zinc-blende GaAs (F-43m), Sn on Ga's site next to a vacancy of Ga, charge 0, spin 1, about Cs symmetry, nucleus: As with 3 Ga at 2.44 to 2.46 Å, with the most spin; DD-PBE0 on HSE06 geometries (remark: probably depends on the cell's size; the isotropic part lacks core polarization); ⁷⁵As isotropic hyperfine coupling constant a_iso: 137 MHz; ⁷⁵As anisotropic hyperfine constant b (A∥ = a + 2b): 51.3 MHz